We ran PET-OMat-S (machine-learned potential) on Mn₉PtNi₂ [P4/mmm] (remark: not the ground state) and found that its lowest q = 0 optical phonon frequency ν_opt (minus sign if imaginary) is 95.14 1/cm.
When a sheet of ScTeCl (-2% uniaxial strain along a shortest lattice vector) is calculated with HSEsol, the calculated bandgap is 2.97 eV.
We ran PBE+D3(BJ) on 2H-tin(IV) sulfide (+1.8% shear strain between [1-100] and [0001]) and found that its E_strained − E_unstrained is 0.242 meV per atom and its τ is 0.192 GPa.
When TaC [P-6m2] (on the lattice of MoC) is calculated with LDA, the electronic density of states near the Fermi level (within about 0.2 eV) is 0.648 states/eV per atom and the Fermi-surface average of vF is 4.497 10⁵ m/s.
We ran MACE-MPA-0 (machine-learned potential) on B1 potassium fluoride (+1.6% biaxial strain in the (001) plane) and found that its lowest q = 0 optical phonon frequency ν_opt (minus sign if imaginary) is 144.3 1/cm.
When a two-dimensional structure of ZrSn₃S₈ (-1.5% uniaxial strain in its plane, at right angles to a shortest lattice vector) is calculated with GGA-PBE, the direction-averaged hole mass mh (harmonic mean) is 0.386 mₑ, the E_strained − E_unstrained is 1.878 meV per atom and the uniaxial stress as force per unit width (positive for tension) is -0.907 N/m.
When Sc₄AlGaN₆ [C2/m] (+0.8% biaxial strain in the (001) plane) is calculated with GGA-PBEsol, the calculated smallest direct gap is 1.462 eV.
When YLuO₃ [P3̄m1] is calculated with MACE-MPA-0 (machine-learned potential), the heat of formation is -3.70 eV atom⁻¹.
When TiAl [P4/nmm] (+3% uniaxial strain along [110], other dimensions held) is calculated with LDA, the electronic density of states near the Fermi level (within about 0.2 eV) is 0.980 states/eV per atom.
We ran PBE+D3(BJ) on ZrPCl [P3m1] (-0.8% biaxial strain in the (0001) plane) and found that its volume per atom is 22.6 Å³/atom.
We ran GGA-PBEsol on Al₅P₃As₂ [R3m] and found that its crystallographic density Dx is 2.928 g/cm³, its nearest-neighbor distance averaged over all atoms is 2.390 Å, its a is 3.927 Å, its c is 48.11 Å and its average distance from the Al site to its 4 nearest neighbors is 2.405 Å.
When WC-type niobium mononitride (at 12 GPa) is calculated with r²SCAN, the ΔV/V0 is -3.337 %.